Calculated properties

Within DFT-HSE06, PtSrBaO3 (C2/m, No. 12) is found to have a theoretical smallest direct gap of 2.119 eV. A neutral vacant iridium site (site 2 of 3) in Al4GaIr5 (P4/mmm, No. 123) (40-atom cell) was studied in r²SCAN+SOC, where its density of states within about 0.4 eV of the Fermi level equals 0.211 states/eV per atom. Within DFT-HSE06, a (001) slab of KBH4 (P4_2/nmc, No. 137) (13.0 Å film) is found to have a theoretical smallest direct gap of 6.928 eV. AlAu2La2 (P4/mbm, No. 127) was studied in DFT-PBEsol, where its bulk modulus equals 77 GPa. A neutral vacant nitrogen site (site 1 of 5) in TiHf5CN5 (Pm, No. 6) (24-atom cell, from the pure elements) was studied in PET-OMat-S (machine-learned potential), where its formation energy equals 3.43 eV. Within evGW0@r²SCAN, substitutional indium on the gallium site in Al3GaPAs3 (Pmm2, No. 25) (1 in 4) is found to have a theoretical widest gap near the Fermi level of 1.754 eV and a theoretical gap between filled and empty levels of 1.754 eV. Within DFT-r2SCAN, NiPdSb (F-43m, No. 216) is found to have a density of states within about 0.2 eV of the Fermi level of 0.609 states/eV per atom and a mean Fermi velocity of 7.107 10⁵ m/s. Within DFT-PBEsol, Ga6Ni5 (Immm, No. 71) is found to have a theoretical band gap of 0.00 eV. Ti2ScNaO6 (R3, No. 146) was studied in DFT-PBEsol, where its volume equals 10.8 Å³/atom. Within DFT-HSE06, the (100) surface of Pt2AgZn2 (P4/mbm) (11.0 Å film) is found to have a density of states within about 0.2 eV of the Fermi level of 0.207 states/eV per atom. Within DFT-r2SCAN, a neutral vacant radium site in TaFeRa2O6 (Fm-3m, No. 225) (40-atom cell, from the pure elements) (remark: not the ground state) is found to have a formation energy of 8.80 eV. Within DFT-HSE06, a (110) slab of Al3ZnY4 (P4/mmm, No. 123) (5.0 Å film) (remark: doubtful) is found to have a density of states within about 0.2 eV of the Fermi level of 0.593 states/eV per atom. A neutral vacant antimony site in In4P3Sb (R3m, No. 160) (32-atom cell, from the pure elements) was studied in SevenNet-l3i5 (machine-learned potential), where its formation energy equals 0.94 eV. A (100) slab of HfSi2C3 (Imm2, No. 44) (9.6 Å film) was studied in DFT-PBEsol, where its theoretical band gap equals 1.00 eV. Within MACE-MPA-0 (machine-learned potential), In3AlGa3P2As5 (Cm) is found to have a volume of 25.3 Å³/atom. Al5NiCo2Ru2 (R-3m, No. 166) was studied in SevenNet-l3i5 (machine-learned potential), where its lowest optical phonon at the zone centre (negative if imaginary) equals 99.30 cm⁻¹.